Calculations on 1L-ZrSe2/1L-WTeS with r²SCAN+rVV10 with HSE06 band edges yield an electron barrier from the lower sheet into the upper of -0.514 eV.
Calculations on 1L-YOI/1L-HfS2 with r²SCAN+rVV10 with HSE06 band edges yield an electron barrier from the lower sheet into the upper of 2.46 eV.